Calculated properties

With r2SCAN+rVV10, we obtain for the band of the O-H stretch of weakly hydrogen-bonded OH bonded to Si (the lower in wavenumber of 2 such; one mode per cell) at the reacting site after the step O-SiMe3* + MoO2Cl2 → O-MoO2Cl* + SiMe3Cl (earlier: SiMe3(NMe2) binds at O-H and loses NMe2 as HNMe2) on α-cristobalite SiO2(101) with 4.9 single silanols per nm² (1.6 nm² cell) (remark: not checked against measurements; the product may have lower forms) an IR intensity per cell with the field normal to the surface of 4.4 km/mol.